Formula, Symmetry, Theory, Bulk modulus K [GPa]
V2Pd5, C2/c, DFT (PBEsol), 208
Lu3Te2SeH3, R32, r2SCAN meta-GGA, 81
CoPtCu2, P4mm, r2SCAN meta-GGA, 187
Fe3Ga2, R-3m, DFT (PBEsol), 164
YBi5Sc2O12, P1, SevenNet-0 (machine-learned potential), 83
Sc2FeAg, P4/mmm, PET-OMat-S (machine-learned potential), 80
Sn3Ge3N8, Imm2, DFT (PBEsol), 196
Rb2InBiBrCl5, P1, PET-MAD-S 1.6 (machine-learned potential), 14
In2Ga3P4As, Cm, PET-OMat-S (machine-learned potential), 64
FeNbGe2, P4/nmm, DFT (PBEsol), 163
HfZrSe4, P2/m, rev-vdW-DF2, 33
Ca4CdAg3, Im-3m, HSE06 hybrid DFT, 33
Nb2FeGa3, P63/mmc, DFT (PBEsol), 177
Sr2CaGa2P4, P1, MACE-MPA-0+D3(BJ) (machine-learned potential), 58
Ba3CaMg2, P4/mmm, PET-OMat-S (machine-learned potential), 12
Cs2CaZn2SeS3, Cm, DFT (PBEsol), 31
ZrOs3B2, P6/mmm, MACE-MPA-0 (machine-learned potential), 263
SnSeO5, C2/c, DFT (PBEsol), 55
Li6Ac2AsP3, Cm, HSE06 hybrid DFT, 55
TlCdSbCl6, P312, DFT (PBEsol), 18
MoW3, Fm-3m, SG4, 316
In6NSb3As2, Cm, PET-MAD-S 1.6 (machine-learned potential), 53
BaMgAuAg, R3m, PET-MAD-S 1.6 (machine-learned potential), 41
Ru4Pd2Ni2Si7Ge, Cm, PET-OMat-S (machine-learned potential), 170
FeCoSi, P-62m, PET-OMat-S (machine-learned potential), 178
RhAsP, P21, PET-OMat-S+D3(BJ) (machine-learned potential), 161
CaPt3PdB, P6/mmm, HSE06 hybrid DFT, 159
ZrTiNb2Mn8, P3m1, DFT (PBEsol), 245
HgTeCl, P-1, PET-OMAD-S+D3(BJ) (machine-learned potential), 32
CdZn5Se4Te2, P31m, SevenNet-l3i5 (machine-learned potential), 50
Ca3Zn3Cd, Imm2, DFT (PBEsol), 37
Cd2Hg4Zn6Te9Se3, Fmm2, Stillinger-Weber (force field), 52